{"formula": "As7Be8EuGeNa7O32", "sg": "C2", "xc": "HSE06", "calculated band gap Eg [eV]": 2.18}
{"formula": "Ir3V", "sg": "P63/mmc", "xc": "r2SCAN", "calculated band gap Eg [eV]": 0.00}
{"formula": "Ge3S4Tl2", "sg": "P-3m1", "xc": "HSE06", "calculated band gap Eg [eV]": 0.00}
{"formula": "Mg3Pt2Zn", "sg": "Fd-3m", "case": "no spin", "xc": "r2SCAN", "calculated band gap Eg [eV]": 0.00}
{"formula": "Bi2O2S (bismuth oxysulfide)", "sg": "Pnnm", "xc": "HSE06", "calculated band gap Eg [eV]": 1.58}
{"formula": "MoN2Ta", "sg": "P3m1", "xc": "r2SCAN", "calculated band gap Eg [eV]": 0.00}
{"formula": "ordered Mg0.2Cd0.8Te", "sg": "I-4m2", "xc": "HSE06", "calculated band gap Eg [eV]": 1.85}
{"formula": "V2O5·H2O", "sg": "P1", "xc": "HSE06", "calculated band gap Eg [eV]": 2.86}